Simulation summary

Crystal & Symmetry & System & Method & Result \\
\hline
SiCN2H5BrCl2 & No. 25 & pressure: 2 GPa & rev-vdW-DF2 & longest C–neighbour distance in the first coordination sphere 1.090 angstrom; relative change in volume ΔV/V_0 -7.732 % \\
cementite-type tricobalt carbide & - & -3.6% uniaxial strain parallel to [100] & PBEsol & longest C–neighbour distance in the first coordination sphere 1.962 angstrom; ⟨ε_⊥⟩ 1.275 % \\
Ge2CSe6 & No. 21 & pressure: 3 GPa & PBE & longest C–neighbour distance in the first coordination sphere 1.992 angstrom; relative change in volume ΔV/V_0 -8.132 % \\
CPb3 & No. 6 & -1.2% uniaxial strain parallel to [100] & PBEsol & longest C–neighbour distance in the first coordination sphere 2.289 angstrom; ⟨ε_⊥⟩ 0.389 % \\
NbMoC2 & No. 25 & (001) in-plane biaxial strain of -0.5% & r²SCAN & longest C–neighbour distance in the first coordination sphere 2.269 angstrom; lattice strain perpendicular to the (001) planes 0.337 % \\
Ti4CN3 & Pmmm & - & LDA & longest C–neighbour distance in the first coordination sphere 2.093 angstrom \\
ordered Hf0.75Ti0.25C & No. 47 & (001) in-plane biaxial strain of +2% & PBEsol & longest C–neighbour distance in the first coordination sphere 2.318 angstrom; lattice strain perpendicular to the (001) planes -0.976 % \\
TiSiC2 & No. 8 & (001) in-plane biaxial strain of -2.4% & PBE & longest C–neighbour distance in the first coordination sphere 2.060 angstrom; lattice strain perpendicular to the (001) planes 1.893 % \\